r2SCAN meta-GGA run on Rh6CaAs4 [P-6m2] finished: net magnetization = 0.00 μB per atom
r²SCAN+rVV10 run on SnIn2ZnSr [I4mm] finished: net magnetization = 0.00 μB per atom
r2SCAN meta-GGA run on NiNb3 [Pm-3n] finished: net magnetization = 0.00 μB per atom
r2SCAN meta-GGA run on Sr3MgAu3 [C2/m] finished: net magnetization = 0.00 μB per atom
r2SCAN meta-GGA run on Co3Ni2O8 [C2/m] finished: net magnetization = 0.00 μB per atom
r2SCAN meta-GGA run on Ir6MoTi [Fm-3m] finished: net magnetization = 0.00 μB per atom
r2SCAN meta-GGA run on CeCuAl [P-62m] finished: net magnetization = 0.35 μB per atom
r2SCAN meta-GGA run on BaSr4O5 [C2/m] finished: net magnetization = 0.00 μB per atom